Calculated properties

At the LAK on r²SCAN geometries level, diamond (Fd-3m) with Tl on 1.56% of the C sites (2.8×10²¹ cm⁻³) (periodic array of neutral dopants, at the undoped r2SCAN lattice, no spin-orbit coupling) (remark: not checked against measurements; the valence band edge is ill-defined) shows a theoretical ⟨EIB⟩ − EV of the lowest minority-spin gap impurity band of 0.92 eV, a theoretical E_min(IB, minority spin) − E_VBM for the lowest in-gap impurity band of 0.70 eV, a theoretical maximum energy of the lowest minority-spin defect band in the gap above the valence band edge of 1.66 eV, a lowest in-gap impurity-band occupancy (minority spin) of 96 %, a Tl site-projected fraction of the lowest minority-channel impurity band in the gap of 29 % and a fraction of the lowest minority-spin in-gap impurity band localized on the neighbors of Tl of 39 %.
At the LAK on r²SCAN geometries level, cubic BN (F-43m) doped with Cd on 6.25% of the B sites (5.3×10²¹ cm⁻³) (periodic dopants in the neutral charge state, lattice vectors of the r2SCAN-relaxed undoped host, spin-orbit effects omitted) (remark: not checked against measurements; its carriers are neither clearly free nor bound; the valence band edge is ill-defined) shows a theoretical ⟨EIB⟩ − EV of the lowest minority-spin gap impurity band of 0.28 eV, a theoretical E_min(IB, minority spin) − E_VBM for the lowest in-gap impurity band of 0.09 eV, a theoretical maximum energy of the lowest minority-spin defect band in the gap above the valence band edge of 1.03 eV, a lowest in-gap impurity-band occupancy (minority spin) of 96 %, a Cd site-projected fraction of the lowest minority-channel impurity band in the gap of 25 % and a fraction of the lowest minority-spin in-gap impurity band localized on the neighbors of Cd of 48 %.